Compound & Space group & Theory & P-type doping limit above G0W0's valence-band top [eV] & N-type doping limit below G0W0's conduction-band bottom [eV] \\
\hline
Ti3GeO8 & No. 21 & r2SCAN for the defects, against the other code's G0W0 band edges & 1.90 & 0.01 \\
Lu2PdO4 & No. 64 & r2SCAN for the defects, against the other code's G0W0 band edges & 0.16 & -0.09 \\